{"compound": "In2Al2BAs5", "space_group": "R3m", "system": "neutral V_In (site 2 of 2), 40-atom cell, from the pure elements", "method": "r²SCAN+D3(BJ)-ATM", "remark": "doubtful", "E_form [eV]": 2.56}
{"compound": "Ta2Ru3IrAl2", "space_group": "P4mm", "system": "neutral Ta-on-Al antisite (next to 8 Ru), 32-atom cell, from the pure elements", "method": "PET-OMat-S (machine-learned potential)", "E_form [eV]": 1.49}
{"compound": "La5Pb3Sb", "space_group": "P6_3/mcm", "system": "neutral V_Pb, 36-atom cell, from the pure elements", "method": "r²SCAN+SOC", "remark": "doubtful: it includes the strain energy of another functional's geometry", "E_form [eV]": 2.97}
{"compound": "Ca2MgAu4Ga3", "space_group": "P-4m2", "system": "neutral Au vacancy (site 3 of 3), 30-atom cell, from the pure elements", "method": "r²SCAN+SOC", "remark": "doubtful: it includes the strain energy of another functional's geometry", "E_form [eV]": 1.79}
{"compound": "Zr4IrGa", "space_group": "P4/mcc", "system": "neutral Ir_Ga, 24-atom cell, from the pure elements", "method": "HSE06", "remark": "doubtful: it includes the strain energy of another functional's geometry", "E_form [eV]": -0.52}
{"compound": "CsBe2I5", "space_group": "C2", "system": "neutral I vacancy (site 2 of 3), 32-atom cell, from the pure elements", "method": "PBEsol", "E_form [eV]": 3.38}
{"compound": "MoNiAu2", "space_group": "P4mm", "system": "neutral V_Mo, 32-atom cell, from the pure elements", "method": "PET-OMat-S (machine-learned potential)", "E_form [eV]": 1.49}
{"compound": "Ra2ZrO4", "space_group": "I4/mmm", "system": "neutral Ra vacancy, 35-atom cell, from the pure elements", "method": "r²SCAN+D3(BJ)", "E_form [eV]": 8.45}
{"compound": "YHf2Rh3", "space_group": "P4/mmm", "system": "neutral V_Y, 24-atom cell, from the pure elements", "method": "PBEsol", "E_form [eV]": 2.58}
{"compound": "Zr5Ge3", "space_group": "Fmmm", "system": "neutral H_i, 32-atom cell, Ge-rich", "method": "PET-OMAD-S (machine-learned potential)", "E_form [eV]": -1.20}
{"compound": "MgGa5", "space_group": "R32", "system": "neutral V_Mg, 24-atom cell, Ga-rich", "method": "r2SCAN", "E_form [eV]": 0.86}
{"compound": "CaPtP", "space_group": "P2_13", "system": "neutral V_P, 24-atom cell, from the pure elements", "method": "BLYP", "remark": "doubtful: it includes the strain energy of another functional's geometry", "E_form [eV]": 1.25}
{"compound": "Mg2FeGa3", "space_group": "P6_3/mmc", "system": "neutral H_i, 36-atom cell, from the pure elements", "method": "r2SCAN", "E_form [eV]": 0.30}
{"compound": "Pt5AgSi", "space_group": "P4/mmm", "system": "neutral H_i, 28-atom cell, from the pure elements", "method": "PBEsol", "E_form [eV]": -0.07}
{"compound": "Ba2Pd6BAs", "space_group": "C2/m", "system": "neutral H_i, 30-atom cell, from the pure elements", "method": "HSE06", "remark": "doubtful: it includes the strain energy of another functional's geometry", "E_form [eV]": -0.03}
{"compound": "Y8PSe4S3", "space_group": "R-3m", "system": "neutral Se_i, 32-atom cell, from the pure elements", "method": "HSE06", "remark": "doubtful: it includes the strain energy of another functional's geometry", "E_form [eV]": 2.37}
{"compound": "CaMg5Sc4", "space_group": "P4/mmm", "system": "neutral V_Mg (site 3 of 3), 40-atom cell, from the pure elements", "method": "OFR2", "remark": "doubtful: it includes the strain energy of another functional's geometry", "E_form [eV]": 1.94}
{"compound": "HfRhSn", "space_group": "P-62c", "system": "neutral V_Rh (10-fold site), 36-atom cell, from the pure elements", "method": "HSE06", "remark": "doubtful: it includes the strain energy of another functional's geometry", "E_form [eV]": 3.28}
{"compound": "Sc6Ru5Ge", "space_group": "Immm", "system": "neutral Ge_Ru (site 3 of 3), 24-atom cell, from the pure elements", "method": "HSE06", "remark": "doubtful: it includes the strain energy of another functional's geometry", "E_form [eV]": -0.66}
{"compound": "Mg3HgS4", "space_group": "Cmmm", "system": "neutral V_Mg (site 2 of 2), 32-atom cell, from the pure elements", "method": "r2SCAN", "E_form [eV]": 4.98}
{"compound": "ZrPt2Se4Te2", "space_group": "P3m1", "system": "neutral V_Zr, 36-atom cell, from the pure elements", "method": "r²SCAN+D3(BJ)", "E_form [eV]": 5.08}
{"compound": "Zr2TiSiO8", "space_group": "Cmm2", "system": "neutral Ti vacancy, 48-atom cell, from the pure elements", "method": "MACE-MPA-0+D3(BJ) (machine-learned potential)", "E_form [eV]": 13.44}
{"compound": "LaZnSi", "space_group": "P6_3/mmc", "system": "neutral Zn_i, 24-atom cell, from the pure elements", "method": "PBEsol", "E_form [eV]": 1.13}
{"compound": "Pt4S2Se3Te3", "space_group": "P1", "system": "neutral S_i, 24-atom cell, from the pure elements", "method": "r²SCAN+D3(BJ)", "E_form [eV]": 1.12}